| Compound | Functional | Remark | C-F distance in the transition state (breaking bond) [Å] | Net Bader charge on the adsorbate in the transition state [e] | Zero-point correction to the forward barrier [eV] |
|---|---|---|---|---|---|
| adsorbed CF2C(O)CC(CF2)O → adsorbed CF2C(O)CC(CF)O + adsorbed F on η2-CuAl(001) with Al/Cu termination, lattice axes labelled so that b < c < a | rev-vdW-DF2 | the saddle has no imaginary mode on a rigid slab | 1.53 | -3.07 | -0.01 |